First-principles data

When In6GaNAs6 (space group R3m) is calculated with GGA-PBEsol, the formation energy per atom is -0.01 eV atom⁻¹.
We ran N12 on In3Ga4SbAs6 (space group Cm) and found that its formation energy per atom is -0.21 eV atom⁻¹.
When rhombohedral Al<sub>4</sub>C<sub>3</sub> is calculated with r2SCAN-L, the formation energy per atom is -0.26 eV atom⁻¹. Measurements on Al4C3 (R-3m) find a formation enthalpy of -208.8 kJ/mol (298.15 K).
We ran r2SCAN+D3(BJ) on TaTiNb<sub>4</sub>Si<sub>4</sub> (space group #83) and found that its formation energy per atom is -0.80 eV atom⁻¹.
We ran optB88-vdW on Y<sub>4</sub>CS<sub>2</sub> (space group #65) and found that its formation energy per atom is -1.53 eV atom⁻¹.
We ran GGA-PBEsol on La<sub>2</sub>NiZn (space group #38) and found that its formation energy per atom is -0.24 eV atom⁻¹.
When MgZn7S4Se4 (space group P3m1) is calculated with PET-OMat-S (machine-learned potential), the formation energy per atom is -0.81 eV atom⁻¹.
When BaCaOTe (space group P63mc) is calculated with BEEF-vdW, the formation energy per atom is -2.17 eV atom⁻¹.